compound	space group	system	theory	result
TlIn₃PAs₃	Amm2, #38	-	PET-MAD-S 1.6 (machine-learned potential)	ΔH_f -0.26 eV per atom
ordered Ga₀.₂₅In₀.₇₅N	Pm, #6	-1% (001) biaxial strain	DFT-PBE	total energy per atom referenced to zero strain 2.292 meV/atom; mean in-plane stress σ_∥ (positive = tensile) -2.355 GPa